barium tin sulfide (BaSnS$_2$) [P2$_1$/c, #14] / HSE / computed energy gap: 2.54 eV [experiment: band gap 2.4 eV (monoclinic)]
Nb5Pt3 [C2] / r²SCAN / spin polarization of the current (negative for minority spin): 0.0 % / smallest principal plasma frequency: 1.34 eV / ω$_p$ (maximum over directions): 1.82 eV / electron mean free path–resistivity product λρ_0: 33.8 10⁻¹⁶ Ω m² / best-axis resistivity scaling figure of merit ρ$_0$ × λ: 27.7 10⁻¹⁶ Ω m² / ρλ along the worst axis: 42.3 10⁻¹⁶ Ω m²